DFT results

H-transfer step from adsorbed CH2OH to the Ru(10-15) surface, CH2OH* → CHOH* + H* by harmonic transition-state theory on rev-vdW-DF2 (remark: this method missed its lab check on barriers) -> log10 of the forward rate coefficient in s⁻¹ at 200 °C 9.8, log10 of the forward rate coefficient in s⁻¹ at 300 °C 10.5, log10 of the forward rate coefficient in s⁻¹ at 400 °C 10.9, log10 kb (s⁻¹ per site, unit coverages) at 300 °C 7.6
Ni(CO)3(ads) → Ni(CO)2(ads) + CO(ads) on mixed-terminated (Al/Ni) NiAl(110) by rev-vdW-DF2 (remark: this method missed its lab check) -> reaction barrier measured from the adsorbed reactant 0.28 eV
O solute at the Σ11 (113)/[1-10] symmetrical tilt grain boundary of bcc Mo, solute in its most stable interstitial site, area per solute 0.99 nm² by r2SCAN (remark: this method missed its lab check) -> segregation energy relative to an interstitial site in bulk Mo (negative = favorable segregation) -2.50 eV
otherwise clean 1 ML Ge/Si(001)-(2×1), reaction Ge2H5* → GeH2* + GeH3* (decomposition of an adsorbed fragment; the group's GeH3 moves to a surface Ge atom that is three or more bonds from its site, and its Ge atom bonds to a surface Ge atom that is bonded to its site) at the two atoms of one dimer (Ge-Ge2H5 and Ge-H), 2.36 nm² slab cell by HSE06-D3(BJ)//r²SCAN+rVV10 (remark: not checked against measurements; other bonds change too) -> reaction energy -0.74 eV
alpha-quartz silicon(IV) oxide, point defect P_{Si}, spin-polarized, total moment 0 μB at charge state +1 and 1 μB at charge state 0 by HISS (remark: one charge is never the lowest (negative U); such values missed their lab check) -> lattice relaxation energy in charge state +1, starting from the relaxed structure of charge state 0 4.04 eV, SHR in charge state +1, from the geometry of charge state 0 95, effective harmonic phonon energy of the q = +1 potential energy curve in the +1/0 configuration coordinate diagram 40 meV, effective harmonic phonon energy of the q = 0 potential energy curve in the +1/0 configuration coordinate diagram 43 meV, PL band width W(0 K) for hole capture by the 0 state 0.88 eV
aqueous oxidation of the Si-H bond of Si(AsH2)(SiH3)(OH)-H (a cluster model of silicon with arsenic) by HO2⁻, stepwise oxidation mechanism, 3 additional explicit waters, etchant concentration 1 mol/L by ωB97M-V/C-PCM//B3LYP-D4 (remark: this method missed its lab check) -> ΔG(separated reactants → reactant complex) at 25 °C -18.3 kJ mol⁻¹, Gibbs free energy change at 25 °C from the separated reactants to transition state 1 (Si-O bond-forming step) 11.7 kJ mol⁻¹, ΔGIM relative to the sum of the isolated reactants (adduct intermediate, T = 25 °C) -21.4 kJ mol⁻¹, relative free energy of the product complex (PC) at 25 °C, with the sum of the isolated reactants set to zero -455.7 kJ mol⁻¹
Al(C2H5)2(acac)* decomposition to Al(C2H5)2* and acac* over Al/Sc-terminated Al3Sc(111), acac: acetylacetonate by harmonic transition-state theory on r²SCAN+rVV10//rev-vdW-DF2 (remark: the same calculation in rev-vdW-DF2 missed its lab check on barriers; DFT didn't follow the whole path) -> log10 of the forward rate coefficient in s⁻¹ at 200 °C 7.9, log10 of the forward rate coefficient in s⁻¹ at 300 °C 8.8, log10 of the forward rate coefficient in s⁻¹ at 400 °C 9.5, log10 kb (s⁻¹ per site, unit coverages) at 300 °C 6.4, log10 of the reactive sticking coefficient at 300 °C 0.0
amorphous Ta2O5 with 4.7 OH groups per square nanometer, reaction O-H* + Ta(NMe2)5 → O-Ta(NMe2)4* + HNMe2 (first ligand exchange), 1.27 nm² slab cell by r²SCAN+rVV10 (remark: this method missed its lab check on barriers; no saddle was found; one patch of a glass that a learned potential made; the barrier from the intact adsorbed state is unknown) -> activation barrier from the start of the path 0.00 eV, overall energy barrier including desorption (largest rise from any state to a later one) 1.02 eV